{"formula": "Be3BN3", "sg": "R3m, no. 160", "xc": "r2SCAN", "crystallographic density Dx [g/cm3]": 2.90, "ΔE vs. competing phases [meV/atom]": 163, "E_coh [eV atom⁻¹]": 5.65}
{"formula": "Ca2AgCd3As4", "sg": "P-3m1, no. 164", "xc": "r2SCAN", "crystallographic density Dx [g/cm3]": 5.78, "ΔE vs. competing phases [meV/atom]": 43, "E_coh [eV atom⁻¹]": 2.82, "total density of states (TDOS) at EF [per eV per atom]": 0.28}
{"formula": "Sr3CuSbTe2", "sg": "P63/mmc, no. 194", "xc": "r2SCAN+rVV10", "crystallographic density Dx [g/cm3]": 5.24, "ΔE vs. competing phases [meV/atom]": 12, "E_coh [eV atom⁻¹]": 4.05}
{"formula": "Ba3O2(O2)", "sg": "P4/nmm", "xc": "r2SCAN", "crystallographic density Dx [g/cm3]": 5.81, "ΔE vs. competing phases [meV/atom]": 16, "E_coh [eV atom⁻¹]": 4.95}
{"formula": "Zr2N2Po", "sg": "I4/mmm, no. 139", "xc": "r2SCAN", "crystallographic density Dx [g/cm3]": 7.68, "E_coh [eV atom⁻¹]": 6.11, "total density of states (TDOS) at EF [per eV per atom]": 0.15}
{"formula": "BaCo2Si2", "sg": "I4/mmm, no. 139", "xc": "r2SCAN", "crystallographic density Dx [g/cm3]": 5.53, "E_coh [eV atom⁻¹]": 4.57, "total density of states (TDOS) at EF [per eV per atom]": 0.294}
{"formula": "TiRu4Ga5", "sg": "P-3m1, no. 164", "xc": "r2SCAN", "crystallographic density Dx [g/cm3]": 8.50, "ΔE vs. competing phases [meV/atom]": 252, "E_coh [eV atom⁻¹]": 4.69, "total density of states (TDOS) at EF [per eV per atom]": 0.68}
{"formula": "Pt6Ag2Sn8H", "sg": "P-1, no. 2", "case": "non-spin-polarized", "xc": "r2SCAN", "crystallographic density Dx [g/cm3]": 11.43, "E_coh [eV atom⁻¹]": 4.37, "total density of states (TDOS) at EF [per eV per atom]": 0.363}
{"formula": "Ni17V12O48", "sg": "C2/m, no. 12", "xc": "r2SCAN+U", "crystallographic density Dx [g/cm3]": 4.77, "ΔE vs. competing phases [meV/atom]": 26, "total density of states (TDOS) at EF [per eV per atom]": 0.10}
{"formula": "Pt2CdZn", "sg": "P4/mmm, no. 123", "xc": "r2SCAN", "crystallographic density Dx [g/cm3]": 15.17, "ΔE vs. competing phases [meV/atom]": -6, "E_coh [eV atom⁻¹]": 4.00, "total density of states (TDOS) at EF [per eV per atom]": 0.23}
{"formula": "Zr8C2N", "sg": "C2/m, no. 12", "xc": "r2SCAN", "crystallographic density Dx [g/cm3]": 6.35, "ΔE vs. competing phases [meV/atom]": 102, "E_coh [eV atom⁻¹]": 6.64, "total density of states (TDOS) at EF [per eV per atom]": 0.62}
{"formula": "La2TbAu2As4", "sg": "C2/m", "xc": "LDA", "crystallographic density Dx [g/cm3]": 8.89, "ΔE vs. competing phases [meV/atom]": 51, "total density of states (TDOS) at EF [per eV per atom]": 0.31}
{"formula": "Zn2SiO4 phase II", "xc": "r2SCAN", "crystallographic density Dx [g/cm3]": 4.67, "ΔE vs. competing phases [meV/atom]": 16, "E_coh [eV atom⁻¹]": 4.96, "experiment": "Zn2SiO4 (willemite, R-3): density 4.17 g/cm³ (X-ray density from cell)"}
{"formula": "Sc6Sb5Se", "sg": "C2/m, no. 12", "xc": "r2SCAN+rVV10", "crystallographic density Dx [g/cm3]": 5.45, "ΔE vs. competing phases [meV/atom]": 2, "E_coh [eV atom⁻¹]": 4.75, "total density of states (TDOS) at EF [per eV per atom]": 0.23}
{"formula": "Hg2Cd3SeS4", "sg": "I-4m2", "xc": "r2SCAN+rVV10", "crystallographic density Dx [g/cm3]": 6.06, "ΔE vs. competing phases [meV/atom]": 20, "E_coh [eV atom⁻¹]": 2.60}
{"formula": "Ti15P2S31", "sg": "R3m, no. 160", "xc": "HSE06+D3", "crystallographic density Dx [g/cm3]": 3.12, "ΔE vs. competing phases [meV/atom]": 97}